DFT (r2SCAN) predicts that Al3Ta3C [Fd-3m, cubic] has a plasma frequency of 2.87 eV, a √⟨v_F²⟩ of 3.33 ×10⁵ m/s and a product of resistivity and mean free path of 20.8 ×10⁻¹⁶ Ω m². DFT (r2SCAN) gives CaMgCo2Ge2 [P-3m1] a plasma frequency of 3.31 eV, a √⟨v_F²⟩ of 3.85 ×10⁵ m/s, a product of resistivity and mean free path of 19.8 ×10⁻¹⁶ Ω m², a min. plasma freq. of 1.06 eV, a maximum plasma frequency of 3.99 eV and a product of bulk resistivity and mean free path (ρ_0λ) along the optimal axis of 13.9 ×10⁻¹⁶ Ω m². DFT (r2SCAN) gives NiZrP [P-6m2, hexagonal] a plasma frequency of 4.41 eV, a √⟨v_F²⟩ of 4.29 ×10⁵ m/s, a product of resistivity and mean free path of 11.5 ×10⁻¹⁶ Ω m², a min. plasma freq. of 4.40 eV, a maximum plasma frequency of 4.44 eV and a product of bulk resistivity and mean free path (ρ_0λ) along the optimal axis of 10.5 ×10⁻¹⁶ Ω m². DFT (r2SCAN) gives Au3Pd3Mg2 [Pmmm, orthorhombic] a plasma frequency of 5.35 eV, a √⟨v_F²⟩ of 9.09 ×10⁵ m/s, a product of resistivity and mean free path of 16.9 ×10⁻¹⁶ Ω m², a min. plasma freq. of 4.89 eV, a maximum plasma frequency of 5.65 eV and a product of bulk resistivity and mean free path (ρ_0λ) along the optimal axis of 15.7 ×10⁻¹⁶ Ω m². DFT (r2SCAN) predicts that Ag5Cu [C2/m, monoclinic] has a plasma frequency of 8.62 eV, a √⟨v_F²⟩ of 13.3 ×10⁵ m/s, a product of resistivity and mean free path of 9.05 ×10⁻¹⁶ Ω m², a min. plasma freq. of 8.45 eV, a maximum plasma frequency of 8.80 eV and a product of bulk resistivity and mean free path (ρ_0λ) along the optimal axis of 8.83 ×10⁻¹⁶ Ω m². DFT (r2SCAN) gives Ir6ZrSi4 [P-6m2, hexagonal] a plasma frequency of 2.55 eV, a √⟨v_F²⟩ of 2.71 ×10⁵ m/s, a product of resistivity and mean free path of 23.3 ×10⁻¹⁶ Ω m², a min. plasma freq. of 2.37 eV, a maximum plasma frequency of 2.89 eV and a product of bulk resistivity and mean free path (ρ_0λ) along the optimal axis of 21.9 ×10⁻¹⁶ Ω m². DFT (r2SCAN) gives InPdMgY [F-43m, cubic] a plasma frequency of 5.45 eV, a √⟨v_F²⟩ of 6.82 ×10⁵ m/s and a product of resistivity and mean free path of 12.4 ×10⁻¹⁶ Ω m². DFT (r2SCAN) gives BaPt2GaSi [P4/nmm] a plasma frequency of 4.32 eV, a √⟨v_F²⟩ of 4.69 ×10⁵ m/s, a product of resistivity and mean free path of 13.2 ×10⁻¹⁶ Ω m², a min. plasma freq. of 2.86 eV, a maximum plasma frequency of 4.89 eV and a product of bulk resistivity and mean free path (ρ_0λ) along the optimal axis of 10.2 ×10⁻¹⁶ Ω m². DFT (r2SCAN) gives EuGdMg2 [P4/mmm] a plasma frequency of 2.29 eV, a √⟨v_F²⟩ of 2.61 ×10⁵ m/s, a product of resistivity and mean free path of 28.0 ×10⁻¹⁶ Ω m², a min. plasma freq. of 2.05 eV, a maximum plasma frequency of 2.41 eV and a product of bulk resistivity and mean free path (ρ_0λ) along the optimal axis of 25.9 ×10⁻¹⁶ Ω m². DFT (r2SCAN) gives Ru2NbSc [P4/mmm, tetragonal] a plasma frequency of 3.85 eV, a √⟨v_F²⟩ of 6.26 ×10⁵ m/s, a product of resistivity and mean free path of 21.9 ×10⁻¹⁶ Ω m², a min. plasma freq. of 3.38 eV, a maximum plasma frequency of 4.06 eV and a product of bulk resistivity and mean free path (ρ_0λ) along the optimal axis of 20.2 ×10⁻¹⁶ Ω m². DFT (r2SCAN) predicts that AgNiZr4 [P4/mcc, tetragonal] has a plasma frequency of 2.57 eV, a √⟨v_F²⟩ of 2.23 ×10⁵ m/s, a product of resistivity and mean free path of 18.0 ×10⁻¹⁶ Ω m², a min. plasma freq. of 2.28 eV, a maximum plasma frequency of 3.06 eV and a product of bulk resistivity and mean free path (ρ_0λ) along the optimal axis of 12.9 ×10⁻¹⁶ Ω m². DFT (r2SCAN) gives AlFe4Hf3 [P4/mmm, tetragonal] a plasma frequency of 3.09 eV, a √⟨v_F²⟩ of 4.18 ×10⁵ m/s, a product of resistivity and mean free path of 23.8 ×10⁻¹⁶ Ω m², a min. plasma freq. of 1.20 eV, a maximum plasma frequency of 3.69 eV and a product of bulk resistivity and mean free path (ρ_0λ) along the optimal axis of 17.3 ×10⁻¹⁶ Ω m². r2SCAN+rVV10 predicts that La8Ge3Sb3 [C2, monoclinic] has a plasma frequency of 1.67 eV, a √⟨v_F²⟩ of 1.88 ×10⁵ m/s, a product of resistivity and mean free path of 36.3 ×10⁻¹⁶ Ω m², a min. plasma freq. of 1.28 eV, a maximum plasma frequency of 2.00 eV and a product of bulk resistivity and mean free path (ρ_0λ) along the optimal axis of 26.5 ×10⁻¹⁶ Ω m². DFT (r2SCAN) gives Ga2ZrMg [P4/mmm, tetragonal] a plasma frequency of 5.51 eV, a √⟨v_F²⟩ of 8.85 ×10⁵ m/s, a product of resistivity and mean free path of 15.2 ×10⁻¹⁶ Ω m², a min. plasma freq. of 5.31 eV, a maximum plasma frequency of 5.89 eV and a product of bulk resistivity and mean free path (ρ_0λ) along the optimal axis of 14.2 ×10⁻¹⁶ Ω m². DFT (r2SCAN) gives Zn7Ta6 [R-3m, rhombohedral] a plasma frequency of 2.39 eV, a √⟨v_F²⟩ of 3.29 ×10⁵ m/s, a product of resistivity and mean free path of 30.8 ×10⁻¹⁶ Ω m², a min. plasma freq. of 2.04 eV, a maximum plasma frequency of 2.98 eV and a product of bulk resistivity and mean free path (ρ_0λ) along the optimal axis of 22.3 ×10⁻¹⁶ Ω m². DFT (r2SCAN) predicts that Ga5RhSc2 [I4/mmm, tetragonal] has a plasma frequency of 5.23 eV, a √⟨v_F²⟩ of 6.20 ×10⁵ m/s, a product of resistivity and mean free path of 11.9 ×10⁻¹⁶ Ω m², a min. plasma freq. of 4.68 eV, a maximum plasma frequency of 5.49 eV and a product of bulk resistivity and mean free path (ρ_0λ) along the optimal axis of 11.0 ×10⁻¹⁶ Ω m². DFT (r2SCAN) predicts that Cu2Si [I41/amd, tetragonal] has a plasma frequency of 6.52 eV, a √⟨v_F²⟩ of 8.77 ×10⁵ m/s, a product of resistivity and mean free path of 10.9 ×10⁻¹⁶ Ω m², a min. plasma freq. of 6.01 eV, a maximum plasma frequency of 6.77 eV and a product of bulk resistivity and mean free path (ρ_0λ) along the optimal axis of 10.2 ×10⁻¹⁶ Ω m². DFT (r2SCAN) gives Ir3Mn [C2/m, monoclinic] a plasma frequency of 3.71 eV, a √⟨v_F²⟩ of 3.26 ×10⁵ m/s, a product of resistivity and mean free path of 13.3 ×10⁻¹⁶ Ω m², a min. plasma freq. of 2.91 eV, a maximum plasma frequency of 4.23 eV and a product of bulk resistivity and mean free path (ρ_0λ) along the optimal axis of 11.0 ×10⁻¹⁶ Ω m². DFT (r2SCAN) predicts that ordered Ti2Ga0.5Al2.5 [P4/m, tetragonal] has a plasma frequency of 3.25 eV, a √⟨v_F²⟩ of 3.36 ×10⁵ m/s, a product of resistivity and mean free path of 16.7 ×10⁻¹⁶ Ω m², a min. plasma freq. of 2.89 eV, a maximum plasma frequency of 3.41 eV and a product of bulk resistivity and mean free path (ρ_0λ) along the optimal axis of 16.2 ×10⁻¹⁶ Ω m². DFT (r2SCAN) predicts that Rh5NiMg6 [Immm, orthorhombic] has a plasma frequency of 5.92 eV, a √⟨v_F²⟩ of 6.70 ×10⁵ m/s, a product of resistivity and mean free path of 9.83 ×10⁻¹⁶ Ω m², a min. plasma freq. of 5.60 eV, a maximum plasma frequency of 6.18 eV and a product of bulk resistivity and mean free path (ρ_0λ) along the optimal axis of 8.98 ×10⁻¹⁶ Ω m². DFT (r2SCAN) predicts that Zn2Au4CuY [R-3m, rhombohedral] has a plasma frequency of 6.00 eV, a √⟨v_F²⟩ of 8.12 ×10⁵ m/s, a product of resistivity and mean free path of 11.8 ×10⁻¹⁶ Ω m², a min. plasma freq. of 4.21 eV, a maximum plasma frequency of 6.72 eV and a product of bulk resistivity and mean free path (ρ_0λ) along the optimal axis of 9.65 ×10⁻¹⁶ Ω m². DFT (r2SCAN) gives beta-Pd3Nb a plasma frequency of 3.11 eV, a √⟨v_F²⟩ of 3.79 ×10⁵ m/s, a product of resistivity and mean free path of 20.2 ×10⁻¹⁶ Ω m², a min. plasma freq. of 1.77 eV, a maximum plasma frequency of 4.56 eV and a product of bulk resistivity and mean free path (ρ_0λ) along the optimal axis of 9.75 ×10⁻¹⁶ Ω m². DFT (r2SCAN) predicts that Y2Cu5Zn12 [R-3m] has a plasma frequency of 4.64 eV, a √⟨v_F²⟩ of 6.04 ×10⁵ m/s, a product of resistivity and mean free path of 14.9 ×10⁻¹⁶ Ω m², a min. plasma freq. of 4.32 eV, a maximum plasma frequency of 5.21 eV and a product of bulk resistivity and mean free path (ρ_0λ) along the optimal axis of 11.8 ×10⁻¹⁶ Ω m². DFT (r2SCAN) gives In2LaCa [P4/mmm, tetragonal] a plasma frequency of 4.04 eV, a √⟨v_F²⟩ of 5.99 ×10⁵ m/s, a product of resistivity and mean free path of 19.1 ×10⁻¹⁶ Ω m², a min. plasma freq. of 3.68 eV, a maximum plasma frequency of 4.68 eV and a product of bulk resistivity and mean free path (ρ_0λ) along the optimal axis of 14.4 ×10⁻¹⁶ Ω m².